Formula & Space group & Functional & Electronic DOS in a window of about ±0.2 eV centered on the Fermi energy [states/eV per atom] & Fermi-surface average of vF [10⁵ m/s] & Drude plasma energy ħω_p averaged over directions [eV] & ρ0λ averaged over transport directions [10⁻¹⁶ Ω m²] \\
\hline
BaCd & Pm3̄m, #221 & LDA & 0.692 & 6.539 & 4.901 & 14.20 \\